Within r2SCAN meta-GGA, Hf on the Al site neighboring the O self-interstitial in α-aluminum(III) oxide in R3̄c (charge +2, C1 symmetry, atom: the defect's O, with 1 O, 1 Al and 1 Hf as neighbours) is found to have an on-site force constant along the stiffest axis (all other atoms fixed) of 35.5 eV/Å², an on-site force constant along the intermediate principal axis (all other atoms fixed) of 21.2 eV/Å² and an on-site force constant along the softest direction (all other atoms fixed) of 10.3 eV/Å².

S on N's site next to Si on Al's site in wurtzite AlN in P63mc (charge +1, Cs symmetry, atom: the defect's Si, with 3 N and 1 S as neighbours) was studied in r2SCAN meta-GGA, where its on-site force constant along the stiffest axis (all other atoms fixed) equals 31.4 eV/Å², its on-site force constant along the intermediate principal axis (all other atoms fixed) equals 29.6 eV/Å² and its on-site force constant along the softest direction (all other atoms fixed) equals 17.2 eV/Å².

F on the S site neighboring N on the S site in molybdenite (moly disulfide) in P6₃/mmc (2H polytype, at the measured lattice, charge 0, C3v symmetry, atom: the defect's N, with 3 Mo and 1 F as neighbours) was studied in r2SCAN meta-GGA, where its on-site force constant along the stiffest axis (all other atoms fixed) equals 17.8 eV/Å², its on-site force constant along the intermediate principal axis (all other atoms fixed) equals 17.6 eV/Å² and its on-site force constant along the softest direction (all other atoms fixed) equals 16.3 eV/Å².

Within r2SCAN meta-GGA, Si on C's site next to Si on C's site in 4H-SiC in P63mc (4H polytype, charge +1, Cs symmetry, atom: the defect's Si, with 4 Si as neighbours) is found to have an on-site force constant along the stiffest axis (all other atoms fixed) of 28.1 eV/Å², an on-site force constant along the intermediate principal axis (all other atoms fixed) of 27.0 eV/Å² and an on-site force constant along the softest direction (all other atoms fixed) of 16.3 eV/Å².

Within r2SCAN meta-GGA, S on the N site neighboring a Ga-site vacancy in alpha-gallium mononitride (charge +1, C3v symmetry, atom: the defect's S, with 3 Ga as neighbours) (remark: the ground state's spin is unsure) is found to have an on-site force constant along the stiffest axis (all other atoms fixed) of 12.8 eV/Å², an on-site force constant along the intermediate principal axis (all other atoms fixed) of 12.7 eV/Å² and an on-site force constant along the softest direction (all other atoms fixed) of 8.11 eV/Å².

C on the O site neighboring Li on the Ga site in monoclinic gallium sesquioxide (charge +2, at a 6-fold site of Ga, 3-fold site of O and a 4-fold site of O, C1 symmetry, atom: the defect's Li, with 4 O and 1 C as neighbours) was studied in r2SCAN meta-GGA (remark: the structure may be metastable in r2SCAN), where its on-site force constant along the stiffest axis (all other atoms fixed) equals 8.76 eV/Å², its on-site force constant along the intermediate principal axis (all other atoms fixed) equals 7.78 eV/Å² and its on-site force constant along the softest direction (all other atoms fixed) equals 2.84 eV/Å².

O on the P site neighboring antisite P on the In sublattice in zinc-blende indium monophosphide (charge +3, C3v symmetry, atom: the defect's O, with 1 P as neighbours) was studied in r2SCAN meta-GGA, where its on-site force constant along the stiffest axis (all other atoms fixed) equals 45.3 eV/Å², its on-site force constant along the intermediate principal axis (all other atoms fixed) equals 2.95 eV/Å² and its on-site force constant along the softest direction (all other atoms fixed) equals 2.95 eV/Å².

Within r2SCAN meta-GGA, Al on the Ge site neighboring N on the O site in argutite (germanium(IV) oxide) (charge +4, C1 symmetry, atom: the defect's Al, with 4 O as neighbours) (remark: the defect has a further local mode, which wasn't calculated; further local modes may be missing) is found to have an on-site force constant along the stiffest axis (all other atoms fixed) of 42.9 eV/Å², an on-site force constant along the intermediate principal axis (all other atoms fixed) of 31.1 eV/Å² and an on-site force constant along the softest direction (all other atoms fixed) of 15.2 eV/Å².

Within r2SCAN meta-GGA, Mg on the Ga site neighboring O on the As site in zinc-blende gallium monoarsenide (charge 0, Cs symmetry, atom: the defect's Mg, with 1 O and 3 As as neighbours) is found to have an on-site force constant along the stiffest axis (all other atoms fixed) of 9.27 eV/Å², an on-site force constant along the intermediate principal axis (all other atoms fixed) of 5.66 eV/Å² and an on-site force constant along the softest direction (all other atoms fixed) of 5.20 eV/Å².

A N-site vacancy neighboring H in an interstitial position in c-boron nitride (charge 0, C3v symmetry, atom: the defect's H, with 1 B as neighbours) was studied in r2SCAN meta-GGA, where its on-site force constant along the stiffest axis (all other atoms fixed) equals 36.3 eV/Å², its on-site force constant along the intermediate principal axis (all other atoms fixed) equals 4.48 eV/Å², its on-site force constant along the softest direction (all other atoms fixed) equals 4.35 eV/Å² and its harmonic ZPE(H) − ZPE(D) equals 93 meV.